Computed values

| Compound | System | Method | Remark | Result |
|---|---|---|---|---|
| a-GaZnO (Ga:Zn = 1:5) | Zn atom (bonded to 4 O at 1.92 to 1.99 Å), defect-free, melt-quenched sample 5 | HSE06 on r2SCAN geometries | such values missed their lab check; a learned potential made the glass | ⁶⁷Zn quadrupole coupling C_Q (eQV_zz/h) 11.1 MHz |
| amorphous In-Zn oxide (In:Zn = 1:3) | Zn atom (bonded to 4 O at 1.89 to 2.07 Å), defect-free, quenched sample 7 | r2SCAN | such values missed their lab check; a learned potential made the glass | ⁶⁷Zn quadrupole coupling C_Q (eQV_zz/h) -21.5 MHz; η$_Q$ 0.73 |
| a-GaZnO (Ga:Zn = 1:2) | Zn atom (bonded to 3 O; to 4 O without the defect; 3.34 Å from the defect) at an O vacancy holding two H (charge +2; as one H on metal and a hydroxyl; the missing O was bonded to 2 Ga and 1 Zn; nearest metals Ga at 1.9 Å, Ga at 1.9 Å, Ga at 2.9 Å, Zn at 3.0 Å and Zn at 3.3 Å) | r2SCAN | such values missed their lab check; a learned potential made the glass | ⁶⁷Zn quadrupole coupling C_Q (eQV_zz/h) 51.7 MHz; η$_Q$ 0.07 |
| a-InZnO (In:Zn = 1:2) | Zn atom (bonded to 4 O and 1 H; to 4 O without the defect; 2.00 Å from the defect) at interstitial H (charge -1; as H on metal; nearest metals In at 1.9 Å, Zn at 2.0 Å, In at 2.2 Å, In at 3.2 Å and In at 3.2 Å) | HSE06 on r2SCAN geometries | such values missed their lab check; a learned potential made the glass; usually not the lowest form at this charge | ⁶⁷Zn quadrupole coupling C_Q (eQV_zz/h) -19.8 MHz |